{"formula": "MnTe₂", "case": "(001) thin film, thickness ≈ 8 Å", "xc": "DFT-PBE", "lattice parameter a [Å]": 7.720, "b [Å]": 7.720, "average nearest-neighbour interatomic distance [Å]": 2.639, "separation of the outermost nuclei along the surface normal [Å]": 5.493}
{"formula": "t-ZrO₂", "case": "Y substitutional on Zr, 1 in every 8 substituted", "xc": "DFT (r2SCAN)", "lattice parameter a [Å]": 3.644, "lattice parameter c [Å]": 5.213, "mean dopant–neighbour distance over the 4 closest atoms [Å]": 2.279, "relative variation of the volume per atom [%]": 2.031}